compound, symmetry, case, theory, result
VRuRhZn, "F-43m, cubic", "Mo(V), on 1 of 8 sublattice sites", HSEsol, density of states within about 0.4 eV of the Fermi energy 0.583 states/eV per atom
(0 0 1)-oriented Sc2MoO6 surface, "P4_2/mnm, tetragonal", 4.6 Å slab, HISS, calculated Eg^dir 4.035 eV